Simulation summary

formula; symmetry; case; method; remark; substitution energy [eV]
InGaAl2N4; Pm; Hg substituting for Ga, 1 in 4; SCAN; doubtful: it includes the strain energy of another functional's geometry; 4.82
pyrochlore La2Ti2O7; Fd-3m; Nb substituting for Ti, 1 in 8; r2SCAN meta-GGA; doubtful: it includes the strain energy of another functional's geometry; 1.66
ordered Ge₀.₂₅Si₀.₇₅; R3m; Al incorporated on the Ge sublattice, 1 in every 7 substituted; GGA-PBE; -; 0.83
ZnCr₂O₄; I4₁/amd; In incorporated on the Zn sublattice, 1 in every 4 substituted; GGA-PBEsol; -; 1.85
SnGe₂Se₂Te; P3m1; In incorporated on the Sn sublattice, 1 in every 4 substituted; WC; doubtful: it includes the strain energy of another functional's geometry; 0.14
PdCuSi2Ge2; R3m; Ga substituting for Si (10-fold site), 1 in 8; GGA-PBE; -; -0.62
In5P2As3; Cm; Hg substituting for In (next to 3 As and 1 P), 1 in 15; GGA-PBEsol; doubtful: it includes the strain energy of another functional's geometry; 1.12
PtTe₂; -; Ta incorporated on the Pt sublattice in a sheet, 1 in every 12 substituted; GGA-PBE; -; 0.99
ordered WGe₀.₅Si₁.₅; P2/m; Sb incorporated on the Ge sublattice, 1 in every 4 substituted; r2SCAN meta-GGA; -; 1.84
rhombohedral Ca3SiO5; R3m; Cl substituting for O (site 6 of 9), 1 in 15; DFT-LDA; doubtful: it includes the strain energy of another functional's geometry; 5.12
Nb₃HfO₈; Immm; N incorporated on the O sublattice (site 3 of 5), 1 in every 16 substituted; r2SCAN meta-GGA; -; 2.78
In2GaAl2Sb5; Cm; Ge substituting for Al (site 1 of 2), 1 in 6; GGA-PBE; doubtful; 0.81
GaAl; R-3m; Pb substituting for Ga, 1 in 25; SevenNet-l3i5 (machine-learned potential); doubtful: it relaxed to a cell whose proportions differ from the given one's by over 8%; 0.68
CsCl; Pm3̄m; Br incorporated on the Cl sublattice, 1 in every 16 substituted; PET-OMat-S (machine-learned potential); -; 0.43
TiSnS₃Se; P3m1; Zr incorporated on the Sn sublattice, 1 in every 4 substituted; PET-OMAD-S+D3(BJ) (machine-learned potential); -; -2.78
Ge₇Si₅; P1; As incorporated on the Ge sublattice (next to 3 Ge and 1 Si), 1 in every 21 substituted; PET-OMAD-S (machine-learned potential); -; 0.40
Ti₃Co₃Ge₂Si; P3; Pb incorporated on the Ge sublattice (next to 6 Co and 3 Ti), 1 in every 6 substituted; PET-OMAD-S (machine-learned potential); -; 2.40
FeCoSi₄; R3̄m; Al incorporated on the Fe sublattice, 1 in every 4 substituted; GGA-PBE; doubtful; 1.49
MoSnS4; P-6m2; Bi substituting for Sn, 1 in 4; GGA-PBE; doubtful: it includes the strain energy of another functional's geometry; 1.33
CaPd₂Ge₂; I4/mmm; Sr incorporated on the Ca sublattice, 1 in every 5 substituted; WC; doubtful: it includes the strain energy of another functional's geometry; -0.07
Cd2SeTe; R3m; I substituting for Te, under -1.2% of biaxial strain in the (0001) plane ({111} on the underlying cubic axes), 1 in 7; DFT-LDA; doubtful: it includes the strain energy of another functional's geometry; 0.06
Hf₄C₃N; Pm3̄m; Se incorporated on the C sublattice, 1 in every 12 substituted; GGA-PBEsol; doubtful; 2.05
Li4RhH4; I4/m; Pd substituting for Rh, 1 in 4; GGA-PBE; doubtful: it includes the strain energy of another functional's geometry; 0.38
SrGa₂; P6/mmm; La incorporated on the Sr sublattice, 1 in every 8 substituted; GGA-PBE; -; -0.43
ordered Ta₀.₅Nb₀.₅N; Imm2; S incorporated on the N sublattice (next to 4 Nb and 2 Ta), 1 in every 16 substituted; MACE-MPA-0 (machine-learned potential); -; 2.19
ZrTiSi4; Amm2; Al substituting for Si (site 4 of 4), 1 in 20; r2SCAN meta-GGA; -; -0.06
CaAu₂Cd; Fm3̄m; Ag incorporated on the Au sublattice, 1 in every 16 substituted; LAK; doubtful: it includes the strain energy of another functional's geometry; 0.79
TaAlB₄; Pmmm; Pb incorporated on the Al sublattice, 1 in every 4 substituted; DFT-LDA; doubtful: it includes the strain energy of another functional's geometry; 5.75
CsCl-type TiRu; -; Zr incorporated on the Ti sublattice, 1 in every 16 substituted; GGA-PBE; doubtful; 0.55
TaWS₃Se; P3m1; Bi incorporated on the Se sublattice (next to 3 W), 1 in every 6 substituted; r²SCAN+D3(BJ); -; 2.52
PbSiC₂; P4̄m2; Al incorporated on the Si sublattice, 1 in every 8 substituted; PBE+D3(BJ); doubtful: it includes the strain energy of another functional's geometry; 0.63
CoWP; Pnma; Mn incorporated on the Co sublattice, 1 in every 8 substituted; GGA-PBE; -; 0.00